Computed values

transition-state theory on r²SCAN on r²SCAN+rVV10 geometries run on organosilicate glass (SiCOH) with two methyl groups to three Si (modelled as Si27C18O45H54), one H2O molecule (remark: not checked against measurements; the glass is a bond-switching model; uncertain by an order of magnitude or more; a real film may be far more permeable; in some cells a lower path may be missing, or the top is approximate, as no saddle converged) finished: log10 of the permeability in mol/(m s Pa) (dilute gas, 200 °C, median over 5 cells) = -15.3, log10 of the permeability in mol/(m s Pa) (dilute gas, 400 °C, median over 5 cells) = -15.0
transition-state theory on r²SCAN on r²SCAN+rVV10 geometries run on phosphosilicate glass (P/Si molar ratio 0.125, simulated as Si32P4O74), one CO molecule (remark: not checked against measurements; the glass is a bond-switching model; uncertain by an order of magnitude or more; a real film may be far more permeable; in some cells what the saddle joins is unconfirmed, or the top is approximate, as no saddle converged) finished: log10 of the permeability in mol/(m s Pa) (dilute gas, 25 °C, median over 5 cells) = -33.2, log10 of the permeability in mol/(m s Pa) (dilute gas, 200 °C, median over 5 cells) = -26.7, log10 of the permeability in mol/(m s Pa) (dilute gas, 400 °C, median over 5 cells) = -23.4, log10 of the permeability in mol/(m s Pa) (dilute gas, 900 °C, median over 5 cells) = -19.9
transition-state theory on r²SCAN+rVV10 run on SiO2 in the amorphous state, one Kr atom, at the bottleneck of one simulation cell, within a ring of 7 Si and 7 O, centered 2.19 Å from the nearest atom of the unperturbed glass, shortest contact Kr···O 2.63 Å (remark: not checked against measurements; a learned potential made the glass; may hold only below about 10^5 Pa; uncertain by an order of magnitude or more) finished: log10 of the permeability in mol/(m s Pa) (that cell's, dilute gas, 25 °C) = -43.5
transition-state theory on PBE0-D3(BJ) on r²SCAN+rVV10 geometries run on SiN:H (amorphous, H content 20 at.%, model Si44N62H26), one H2O molecule (remark: not checked against measurements; the glass is a bond-switching model; for the intact gas, which may also react with the glass; may be too low, as a cell with no path isn't counted; uncertain by an order of magnitude or more; a real film may be far more permeable; in some cells the gas reacts beyond the saddle) finished: log10 of the permeability in mol/(m s Pa) (dilute gas, 200 °C, median over 4 cells) = -30.1, log10 of the permeability in mol/(m s Pa) (dilute gas, 400 °C, median over 4 cells) = -25.8